{"formula": "Ca₄PdAg", "sg": "#124", "case": "(110) slab, 10.4 Å film", "xc": "DFT (PBEsol)", "mean density of states in a window of roughly ±0.2 eV centred on E_F [states/eV per atom]": 0.627}
{"formula": "Fe2Zr2CSi2", "sg": "C2/m", "case": "(100) surface, 11.9 Å film", "xc": "DFT (PBEsol)", "mean density of states in a window of roughly ±0.2 eV centred on E_F [states/eV per atom]": 0.640, "near-E_F spin polarization [%]": -3.64, "maximum spin magnetic moment on a single atom [μB]": 1.651}
{"formula": "MgLaRu", "sg": "P-62m", "case": "(10-10) surface, 6.3 Å film", "xc": "hybrid DFT (HSE06)", "mean density of states in a window of roughly ±0.2 eV centred on E_F [states/eV per atom]": 0.588}
{"formula": "Pd3AuSn2Sb6", "sg": "R-3", "case": "(0001) surface, 3.8 Å film", "xc": "N12", "mean density of states in a window of roughly ±0.2 eV centred on E_F [states/eV per atom]": 0.427}
{"formula": "Co₄NiAl₅", "sg": "#123", "case": "(110) slab, 4.0 Å film", "xc": "DFT (PBEsol)", "mean density of states in a window of roughly ±0.2 eV centred on E_F [states/eV per atom]": 1.357}
{"formula": "Mn₂Co₂SiGe", "sg": "#187", "case": "(112̄0) slab, 7.9 Å film", "xc": "hybrid DFT (HSE06)", "mean density of states in a window of roughly ±0.2 eV centred on E_F [states/eV per atom]": 0.250, "near-E_F spin polarization [%]": 10.89, "maximum spin magnetic moment on a single atom [μB]": 3.857}
{"formula": "Ti2W", "sg": "P21/m", "case": "(010) surface, 11.2 Å film", "xc": "hybrid DFT (HSE06)", "mean density of states in a window of roughly ±0.2 eV centred on E_F [states/eV per atom]": 0.809}
{"formula": "Hf₃Zn₂In", "sg": "#123", "case": "(101) slab, 11.7 Å film", "xc": "HSEsol", "mean density of states in a window of roughly ±0.2 eV centred on E_F [states/eV per atom]": 0.754}
{"formula": "SrPdAuAs₂", "sg": "#129", "case": "(100) slab, 8.9 Å film", "xc": "hybrid DFT (HSE06)", "mean density of states in a window of roughly ±0.2 eV centred on E_F [states/eV per atom]": 0.295}
{"formula": "ordered Zr₀.₄Ti₀.₆C", "sg": "#71", "xc": "DFT (PBEsol)", "mean density of states in a window of roughly ±0.2 eV centred on E_F [states/eV per atom]": 0.151}
{"formula": "ordered In₀.₇₅Ga₀.₂₅Te", "sg": "#166", "xc": "DFT (LDA)", "mean density of states in a window of roughly ±0.2 eV centred on E_F [states/eV per atom]": 0.391}
{"formula": "CoCuAl", "sg": "#11", "case": "(100) slab, 11.5 Å film", "xc": "hybrid DFT (HSE06)", "mean density of states in a window of roughly ±0.2 eV centred on E_F [states/eV per atom]": 0.293, "near-E_F spin polarization [%]": -18.29, "maximum spin magnetic moment on a single atom [μB]": 1.950}
{"formula": "CeO", "sg": "Fm-3m", "case": "(001) surface, 7.4 Å film", "xc": "DFT (r2SCAN)", "mean density of states in a window of roughly ±0.2 eV centred on E_F [states/eV per atom]": 2.000}
{"formula": "Sc₂Ge", "sg": "#129", "case": "(001) slab, 14.8 Å film", "xc": "DFT (LDA)", "mean density of states in a window of roughly ±0.2 eV centred on E_F [states/eV per atom]": 0.770}
{"formula": "ordered GaP₀.₅As₀.₅", "case": "(0001)-oriented film, about 13 Å thick, with In for the outermost Ga", "xc": "DFT (PBEsol)", "mean density of states in a window of roughly ±0.2 eV centred on E_F [states/eV per atom]": 0.709}
{"formula": "TiTa2Ge3Si3", "sg": "C2", "case": "(001) surface, 13.3 Å film", "xc": "r2SCAN+rVV10", "mean density of states in a window of roughly ±0.2 eV centred on E_F [states/eV per atom]": 0.561}